Formula, Functional, Remark, Specific heat capacity in the harmonic approximation at 500 K [J/(g K)], Specific heat capacity in the harmonic approximation at 600 K [J/(g K)]
amorphous WO₃-Nb₂O₅-Ta₂O₅-PbO (molar ratio 51.1:22:19.9:7.1), r2SCAN+rVV10, a learned potential made the glass; the cells have voids, 0.397, 0.412
amorphous Zr50La38Si12 oxide, r2SCAN+rVV10, a learned potential made the glass, 0.481, 0.496